Within r2SCAN+rVV10, a neutral nickel vacancy (VNi) (site 2 of 2) in MnNi6Zn in P4/mmm (cell size N_atoms = 32) is found to have an average DOS within approximately ±0.4 eV of the Fermi level of 0.744 states/eV per atom, a spin polarization near the Fermi level of -45.16 %, a total spin moment per cell of 26.51 Bohr magnetons and a maximum spin magnetic moment on a single atom of 3.643 Bohr magnetons.
La14YAl in P4/mmm was studied in r2SCAN+rVV10+SOC, where its average DOS within approximately ±0.4 eV of the Fermi level equals 1.389 states/eV per atom.